Simulation summary

At the DFT (LDA) level, the (10$\bar{1}$0) surface of Al2 Ga3 In1 N6 [P31m, no. 157] (9.6 Å thin film) shows an electron affinity (EA) of 4.4 eV.
At the DFT (r2SCAN) level, the (001) surface of Al1 O3 V1 [P2$_1$/m, no. 11] (14.0 Å thin film) (remark: not the ground state) shows an ionization potential (IP) of 5.9 eV.
At the DFT (r2SCAN) level, Ag5 Au1 Ca1 La2 [Amm2, no. 38] shows a N(E) within ~0.4 eV of E$_F$ of 0.631 states/eV per atom and an energy of mixing ΔE$_{mix}$ (reference states: CaLa$_2$Ag$_6$ and CaLa$_2$Au$_6$, both in space group P6/mmm) of -14.61 meV atom⁻¹.
At the r2SCAN+rVV10 level, a nitrogen-for-sulfur substitution (next to 1 Ti) in S6 Se4 Sn3 Ti2 [P$\bar{1}$, no. 2] (1/12 substitution) shows a N(E) within ~0.4 eV of E$_F$ of 0.257 states/eV per atom.
At the DFT-PBEsol level, Ir1 Ru1 Si2 Sr1 [I$\bar{4}$m2, no. 119] shows an average volume per atom of 18 Å^3/atom.
According to r2SCAN+SOC, the (001) surface of Cu1 Pt1 Zn3 [C2/c, no. 15] (6.5 Å thin film) has a N(E) within ~0.2 eV of E$_F$ of 0.314 states/eV per atom.
At the hybrid DFT (HSE06) level, Zn substituting for Ca in CaCu2O3 [Pmmn] (1 in 8) (remark: doubtful: the cell isn't fully relaxed) shows a N(E) within ~0.4 eV of E$_F$ of 0.112 states/eV per atom.
At the OFR2 level, neutral aluminum on the nickel site (site 2 of 3) in Al3 Co1 Ni3 Pt1 [Pm, no. 6] (vs. pure elements, 24 atoms/cell) (remark: doubtful: it includes the strain energy of another functional's geometry) shows a defect formation energy of 0.2 eV.
At the r2SCAN+rVV10 level, a copper-for-cobalt substitution in Heusler NbCo$_2$Al [Fm$\bar{3}$m, no. 225] (doped with 6.25% copper) shows a N(E) within ~0.4 eV of E$_F$ of 0.273 states/eV per atom, a DOS spin polarization near E$_F$ of 33.86 %, a net spin magnetization integrated over the cell of 16.35 μ_B and a highest spin magnetic moment among all atomic sites of 1.284 μ_B.
According to mBEEF, Ag1 Cr1 S4 Ti1 [P2/m, no. 10] has a computed widest DOS gap near the Fermi level E$_F$ of 0.272 eV and a computed occupied-unoccupied gap of 0.272 eV.
At the DFT-PBEsol level, a thin (001)-oriented layer of F1 N1 Sr2 (thickness of about 13 Å, with substitution of the outermost F by Cl) shows an electron affinity (EA) of 2.0 eV.
At the DFT (r2SCAN) level, the (110) surface of Au1 Cu1 In1 Y1 [F$\bar{4}$3m, no. 216] (7.1 Å thin film) shows a surface energy per unit area of 1.1 J/m2.
According to hybrid DFT (HSE06), Cu1 In1 Pt2 [I4/mmm, no. 139] has a N(E) within ~0.2 eV of E$_F$ of 0.226 states/eV per atom and an avg. Fermi velocity v$_F$ of 11.74 10⁵ m/s.
At the DFT-PBEsol level, the (100) surface of Bi1 Pd7 Te2 [I4/mmm, no. 139] (6.5 Å thin film) shows a computed band gap of 0.0 eV.
According to DFT (r2SCAN), FeMnCo2Ni8 [P-31m] has a calculated density of 8.874 g/cm³, an average distance from each atom to its closest neighbor of 2.473 Å, a unit cell dimension a of 4.316 Å, a cell length c of 8.098 Å, a mean Co–neighbor distance (12 nearest neighbors) of 2.488 Å and a mean Mn–neighbor distance (12 nearest neighbors) of 2.502 Å.
According to hybrid DFT (HSE06), Co1 Nb2 Si2 [Immm, no. 71] has a N(E) within ~0.4 eV of E$_F$ of 0.444 states/eV per atom, a polycrystalline shear modulus in the Voigt-Reuss-Hill approximation of 144.6 GPa, a VRH-averaged elastic modulus E of 358.7 GPa, a Hill-averaged Poisson ratio of 0.240, a polycrystalline longitudinal elastic wave velocity v$_l$ of 7.652 km/s and an aggregate shear-wave velocity V$_S$ of 4.477 km/s.